DFT results

Compound & Symmetry & Case & Functional & Remark & Result \\
\hline
fourth intermediate in the aqueous cleavage of the Si-N bond of Si(NH2)2F-NH2 (a cluster model of silicon nitride) by OH⁻ & - & 3 further explicit waters, etchant at 1 mol/L, associative path; at this point: adduct & B3LYP-D4/C-PCM & - & Si-N distance (bond to the leaving group) 2.145 Å; Si-O distance (new bond) 1.618 Å; angle between the new bond and the bond to the leaving group 88 degrees \\
(32$\bar{5}$3) twin interface in Zr (hcp) & - & - & DFT (r2SCAN) & r2SCAN puts another bulk phase lower; a lower structure may exist; may depend on the cell's size & radius of the largest interstitial hole, to the nearest nucleus 2.27 Å \\
Pca2₁ ZrO$_{2}$ with 6.25% Ti on the cation sites & - & (111) thin film, +3% epitaxial strain, one Zr$_{30}$Ti$_{2}$O$_{64}$ SQS supercell, lowest unconstrained path found for ferroelectric switching of 32 f.u. & r2SCAN+rVV10 & the polar phase is strongly distorted & volume per cation site (at the transition state) 34.55 Å³; calculated band gap (at the transition state) 3.71 eV \\
2H-tungsten disulphide & P6$_{3}$/mmc & As$_{W}$ center & hybrid DFT (HSE06) & this method missed its lab check & transition level above valence band (0/-1) 0.34 eV; transition level below conduction band (0/-1) 1.25 eV \\
carbon solute at the Σ9 (114)[1$\bar{1}$0] coincidence-site-lattice symmetric tilt boundary in bcc molybdenum & - & 1 solute atom per 0.84 nm² & DFT (r2SCAN) & not checked against measurements & free-surface segregation energy from an interstitial site in bulk Mo (negative if bound) (solute at its most stable site on either fracture surface) -2.40 eV \\
the first intermediate in the aqueous cleavage of the Al-O bond of AlF2(H2O)-OAl(OH)2(H2O) (a cluster model of Al2O3) by H2O2 (keeping its O-O bond) & - & 3 further explicit waters, etchant at 1 mol/L, a path on which the metal first binds the new group; at this point: with the bond whole and a new group other than water on the metal & ωB97M-V/SMD//B3LYP-D4 & - & Al-O Wiberg bond order (bond to the leaving group) 0.38; intrinsic atomic orbital charge on the central Al 1.51 e; intrinsic atomic orbital charge on the leaving O -0.89 e \\
regular Ga-O bonding site near the all-amorphous interface of HfO$_{2}$ on InGaZnO$_{4}$ & - & 1.4 Å into the amorphous InGaZnO4 from interface 1, total charge 0, reaction: among the atoms of Ga-O + HF, a step that breaks Ga-O, In-O, In-O, In-O, In-F, In-O, In-O, Zn-O, Zn-O, O-Hf, O-Hf and Hf-O and forms Ga-F, Ga-O, Ga-O, Ga-O, In-O, In-O, In-O, In-O, Zn-O, O-Hf, Hf-O, Hf-O and Hf-H & DFT (r2SCAN) & one path at one site in one model; may include a change elsewhere in the stack; not checked against measurements & energy of the initial state relative to the neutral site alone and HF in the gas -1.16 eV; energy of the final state relative to the neutral site alone and HF in the gas 0.01 eV \\
α-cristobalite SiO2(101) with 2.4 OSiMe3 and 2.4 OH per nm² & - & C atom (in C6H10; bonded to 2 H and 2 C; one of 2 alike) of reacted 3-hexyne (turned into C7H13 (with CH3 from the slab, on Si)), coverage 0.61 per nm² & PBEsol ΔSCF on r2SCAN+rVV10 geometries & its lab check passed, but had no case like this; one of several forms of this termination; other products may be lower & core-level C 1s binding energy (from the vacuum level of the adsorbate-free surface, calibrated to one measured line) 289.18 eV \\
TeCl(SH) → Te(SH) + Cl (gas phase) & - & - & PBE0-D3(BJ)//ωB97X-D3(BJ) & not checked against measurements & bond dissociation energy at 0 K 2.61 eV \\
MeOH adsorbed on Si(111), with one H on each top Si atom & - & molecular adsorption, coverage 0.87 nm⁻² & ωB97M-V//r2SCAN+rVV10 & not checked against measurements & adsorption energy (negative if bound) -0.21 eV \\
beta-Si$_{3}$N$_{4}$ (0001) (clean surface) & - & Al atom (bonded to 2 C and Cl, and to N of the surface) of intact adsorbed AlMe2Cl, surface coverage 0.67 nm⁻² & HSE06 ΔSCF on r2SCAN+rVV10 geometries & not checked against measurements; the surface is metastable, as it has a lower form; at best metastable, as a reacted form is lower & core-level Al 2p3/2 binding-energy shift (relative to Al bonded to 2 C and Cl in gaseous AlMe2Cl) 0.60 eV \\
splitting of surface-bound BF into adsorbed boron and fluorine atoms on Ir(111) & - & - & harmonic transition-state theory on r2SCAN+rVV10//rev-vdW-DF2 & the same calculation in rev-vdW-DF2 missed its lab check on barriers & log10 of the forward rate constant in s⁻¹ (200 °C) -14.8; log10 of the forward rate constant in s⁻¹ (300 °C) -10.0; log10 of the forward rate constant in s⁻¹ (400 °C) -6.6; log10 of the backward rate constant in s⁻¹ (300 °C, per site at unit coverages) 8.1 \\
reaction Ni(Me-amd)2(g) + 2 Al(CH3)3(g) → Ni(s) + 2 Al(Me-amd)(CH3)2(g) + 1/3 C2H2(g) + 4/3 CH4(g) & - & Me-amd: N,N'-dimethylacetamidinate & CCSD(T) with measured sublimation enthalpies & - & reaction enthalpy at 298 K -3.58 eV \\
amorphous Al$_{2}$O$_{3}$ with 7.2 OH/nm² & - & reaction O-H* + MoO2Cl2 → O-MoO2Cl* + HCl at a full inhibitor layer of aniline (bound by aniline + OH* → C6H6N* + H2O; 4.5 per nm²), less one molecule per cell,, supercell area of 1.11 nm² & HSE06-D3(BJ)//r2SCAN+rVV10 & not checked against measurements; from a constrained structure, not a true saddle; one patch of a glass that a learned potential made; the slab has a lower form & transition-state energy (relative to the separated reactants) 0.22 eV; activation barrier (from the adsorbed state) 0.78 eV \\
H$_{2}$* + Cl* → HCl* + H* on the mixed nickel–silicon-terminated (111) surface of NiSi & - & - & harmonic transition-state theory on rev-vdW-DF2 & this method missed its lab check on barriers & log10 of the forward rate constant in s⁻¹ (200 °C, per site at unit coverages) -3.5; log10 of the forward rate constant in s⁻¹ (300 °C, per site at unit coverages) -1.4; log10 of the forward rate constant in s⁻¹ (400 °C, per site at unit coverages) 0.1; log10 of the backward rate constant in s⁻¹ (300 °C, per site at unit coverages) 7.8 \\
cubic OsAl & Pm$\bar{3}$m & F$_{i}$ center, P_F$_{2}$ = 1 bar, solid solution only, compounds not considered & RPBE on rescaled r2SCAN geometries & not checked against measurements & log10 of the solubility in F atoms per host atom (100 °C) -25.4; log10 of the solubility in F atoms per host atom (400 °C) -15.6; log10 of the solubility in F atoms per host atom (800 °C) -11.1 \\